Computed values

## SrIrZn$_2$(10$\bar{1}$0) [P6$_3$/mmc], 3.7 Å thin film
r²SCAN+D3(BJ) results
remark: doubtful
DOS near E$_F$ (about ±0.2 eV): 0.297 states/eV per atom

## Co2NiGa3 [P-3m1], (10-10) surface, 7.0 Å film
DFT-HSE06 results
DOS near E$_F$ (about ±0.2 eV): 0.259 states/eV per atom
spin polarisation of the electronic states near the Fermi level: -7.41 %
highest spin moment of any atom: 1.862 Bohr magnetons

## CaSc$_2$Zn$_9$(100) [C2/m], 8.5 Å thin film
DFT-PBEsol results
DOS near E$_F$ (about ±0.2 eV): 0.677 states/eV per atom

## TiCu$_8$(100) [I4/mmm], 7.7 Å thin film
HSEsol results
DOS near E$_F$ (about ±0.2 eV): 0.441 states/eV per atom